| formula | case | functional | remark | lower bound on log10(r_uptake on Co(0001) / r_uptake on SiO2) at 150 °C | lower bound on log10(r_uptake on Co(0001) / r_uptake on SiO2) at 250 °C | lower bound on log10(r_uptake on Co(0001) / r_uptake on SiO2) at 350 °C | orders of magnitude by which uptake on Co(0001) is faster than on SiO2 at 150 °C, upper limit | orders of magnitude by which uptake on Co(0001) is faster than on SiO2 at 250 °C, upper limit | orders of magnitude by which uptake on Co(0001) is faster than on SiO2 at 350 °C, upper limit |
|---|---|---|---|---|---|---|---|---|---|
| clean (0001) surface of cobalt in comparison with amorphous SiO2 bearing 4.1 OH per square nanometer | initial uptake of HfCl4 after the inhibitor 3-hexyne (100 Pa; a layer with a one-molecule gap in each cell wherever it stays), precursor pressure at the surface 10 Pa | transition-state theory on optB88-vdW//r2SCAN+rVV10 (no better than guessing on published processes) | r2SCAN+rVV10 missed its lab check on sticking probabilities; first steps on ideal surfaces, not a film's selectivity; one patch of a glass that a learned potential made; the limits are for a further step that takes 1 s or no time; the slab has a lower form; this approach missed its lab check on selectivity; uptake on Co(0001) is rough | -9.1 | -10.5 | -11.4 | 0.0 | 0.0 | 0.0 |